Calculated properties

We ran HISS on La2MnIr3Si4 (P-4m2) and found that its density of electronic states g(E) within roughly 0.4 eV on either side of the Fermi level is 0.426 states/eV per atom, its spin polarisation near the Fermi level is 2.60 % and its maximum spin magnetic moment on a single atom is 4.156 μB.

When Ge substituting for In in InAlP2 (I-42d) (1 in 8) is calculated with r2SCAN, the substitutional energy is 1.55 eV.

We ran AM05+U+SOC on sodium incorporated on the strontium sublattice (NaSr) in Sr$_2$Ir$_3$Rh (R$\bar{3}$m) (1-in-8 replacement) and found that its density of electronic states g(E) within roughly 0.4 eV on either side of the Fermi level is 0.937 states/eV per atom.

We ran mBEEF on Rb2AuCl (R-3m) (remark: doubtful: it includes the strain energy of another functional's geometry) and found that its ΔE$_f$ is -1.31 eV atom⁻¹.

We ran PET-OMat-S (machine-learned potential) on hafnium incorporated on the zirconium sublattice (HfZr) (6-fold site) in ZrWC$_2$ (P3) (1-in-9 replacement) and found that its substitutional energy is -0.13 eV.

When a neutral iron vacancy (VFe) in ordered ReO3-type FeZrF$_6$ (32-atom supercell, elemental reference states) is calculated with PBEsol, the E$_{form}$ is 1.64 eV.

We ran HSE06 on a (100)-oriented surface of CaMgGe (Pnma) (14.8 Å thick film) and found that its mean NN distance is 2.860 angstrom, its vertical distance between the film's topmost and bottommost nuclei is 14.23 angstrom and its minimum atomic pair distance r$_{min}$ is 2.690 angstrom.

We ran TASK on Rb$_2$CuAgHfTe$_4$ (C222) and found that its reciprocal of the direction-averaged inverse hole effective mass is 0.951 m_0.

We ran r2SCAN+SOC on a neutral Zn vacancy (8-fold site) in Mg5PtZn4 (P4/mmm) (40-atom cell, from the pure elements) (remark: doubtful: it includes the strain energy of another functional's geometry) and found that its E$_{form}$ is 0.42 eV.

We ran HSEsol on a neutral scandium vacancy (VSc) (3-fold site) in Sc$_3$Si (Pnma) (supercell of 32 atoms) and found that its density of electronic states g(E) within roughly 0.4 eV on either side of the Fermi level is 0.778 states/eV per atom.

When a (100)-oriented surface of PdAuAg$_4$ (C2/m) (4.3 Å thick film) is calculated with HSE06 (remark: doubtful), the work function is 4.16 eV.

When Ir$_4$Ag$_2$Rh (Cmcm) is calculated with BEEF-vdW (remark: doubtful: it includes the strain energy of another functional's geometry), the mixing energy relative to Ir$_4$Rh$_3$ and Ir$_4$Ag$_3$ in the I4/mmm structure is 112.5 meV atom⁻¹.